Computed values

gas-phase reaction BH2(NEtMe) → BH3 + MeN=CHMe / ωB97M-V//PBE0-D3(BJ) (remark: not checked against measurements) / reaction enthalpy at 298 K 238.7 kJ mol⁻¹ / G(products) − G(reactants) at 298 K and 1 bar 194 kJ mol⁻¹ / G(products) − G(reactants) at 500 K and 1 bar 162 kJ mol⁻¹ / G(products) − G(reactants) at 700 K and 1 bar 130 kJ mol⁻¹
the reaction 2/3 Ru3(CO)12(g) + 3/2 Si2H6(g) → Ru2Si3(s) + 8 CO(g) + 9/2 H2(g) / optB88-vdW//rev-vdW-DF2 (remark: this method missed its lab check, putting depositions too far uphill) / electronic energy change of the reaction, ΔE 3.04 eV / reaction Gibbs energy at 200 °C with all gaseous species at partial pressures of 1 bar -4.02 eV / reaction Gibbs energy at 300 °C with all gaseous species at partial pressures of 1 bar -5.35 eV / reaction Gibbs energy at 400 °C with all gaseous species at partial pressures of 1 bar -6.67 eV
W3NiB3 [Cmcm], r2SCAN structure, axes a < b < c / DFT (PBEsol) / ρλ along the a axis at constant λ 15.8 ×10⁻¹⁶ Ω m² / ρλ along the b axis at constant λ 13.1 ×10⁻¹⁶ Ω m² / c-axis ρ₀λ figure of merit in the constant-mean-free-path approximation 15.0 ×10⁻¹⁶ Ω m² / resistivity × mean free path (constant MFP, based on direction-averaged conductivity) 14.5 ×10⁻¹⁶ Ω m²
the reaction NH* + O* → OH* + N* on Rh(211) / RPBE//rev-vdW-DF2 / Ea relative to separately adsorbed reactants 0.73 eV
Ni(acac) adsorbed on Si-terminated NiSi2(111), acac: acetylacetonate / RPBE//rev-vdW-DF2 (remark: the same calculation in rev-vdW-DF2 missed its lab check) / formation energy referenced to solid Ni and gas-phase CH4, H2O and H2 5.50 eV
Zr4Al3 [P6/mmm], 0.2 at.% excess Zr / PBEsol + dilute-defect thermodynamics (remark: the same calculation in r2SCAN missed its lab check on diffusion in compounds) / effective activation energy of Zr vacancy diffusion along the c axis at 300 °C (formation + migration) 3.12 eV
ZrSi [Cmcm], interstitial Zr / PBEsol + transition-state theory with r2SCAN vibrations (remark: the same calculation in r2SCAN missed its lab check on diffusion in compounds; its lowest form is Zr on Si's site plus Si interstitial; a lower path may exist) / log10(D_defect,a / cm² s⁻¹) at 300 °C -13.9
amorphous InGaZnO4 of low density (5.53 g/cm³), Ga atom (neighbours O at 1.80, 1.80, 1.88 and 1.91 Å; nearest metal Zn at 2.97 Å; 2.62 Å from the defect) at an O vacancy (charge +2; the missing O was bonded to 2 In and 1 Ga; nearest metals In at 2.1 Å, In at 2.5 Å, Ga at 2.6 Å, Ga at 3.2 Å and Zn at 3.6 Å) / HSE06 on r2SCAN geometries (remark: such values missed their lab check; a learned potential made the glass; includes a lasting rearrangement of the glass) / ⁷¹Ga quadrupolar coupling constant C_Q -28.9 MHz / asymmetry parameter of the nuclear quadrupole interaction 0.73